First-principles data

Calculations on a Si dangling bond (backed by three Si, a model of the Pb1 centre) near the interface of Si4O5N2 on Si(001) (1.0 Å into the Si from interface 2, total charge 0, reaction: Si-H + H2O → Si-OH + H2) with r2SCAN + harmonic transition-state theory (remark: one path at one site in one model; the bonds that change differ from those named; the products have a lower arrangement; only H's modes are counted; no tunnelling; not checked against measurements) yield a ratio of reverse rate constants for H and D, k_r(H)/k_r(D), at 125 °C of 2.5 and a ratio of reverse rate constants for H and D, k_r(H)/k_r(D), at 400 °C of 2.2.
Calculations on regular bond between two germanium atoms near the Ge(001)/GeO2 interface (1.1 Å into the Ge from interface 1, total charge +1, reaction: Ge-H-Ge → Ge-Ge + H on a nearby anion) with r2SCAN + harmonic transition-state theory (remark: one path at one site in one model; more than one step, with one saddle converged; the products have a lower arrangement; only H's modes are counted; no tunnelling; not checked against measurements) yield a ratio of reverse rate constants for H and D, k_r(H)/k_r(D), at 125 °C of 5.2 and a ratio of reverse rate constants for H and D, k_r(H)/k_r(D), at 400 °C of 2.6.
Calculations on near-interfacial V_O in model 2 of an amorphous SiO2/InGaZnO4 bilayer, both layers amorphous (1.3 Å into the amorphous InGaZnO4 from interface 2, total charge +1, reaction: H in the O vacancy → the vacancy + H on a nearby anion) with r2SCAN + harmonic transition-state theory (remark: one path at one site in one model; the products have a lower arrangement; only H's modes are counted, with one too many at the saddle; no tunnelling; not checked against measurements) yield a ratio of reverse rate constants for H and D, k_r(H)/k_r(D), at 125 °C of 1.3 and a ratio of reverse rate constants for H and D, k_r(H)/k_r(D), at 400 °C of 1.1.